DFT results

Within r2SCAN+rVV10, a 6-atom Pt cluster on bare TiC(100) (lowest flat-lying form) is found to have a shortest Pt-Pt internuclear distance in the cluster of 2.68 Å, a shortest interatomic distance to C in the surface of 1.95 Å, a net atomic charge summed over the cluster, Bader method of -1.83 e, a μ_spin(cluster), Hirshfeld of 0.8 μ_B and an E_adh, frozen free-cluster reference (positive = bound) of 16.78 eV.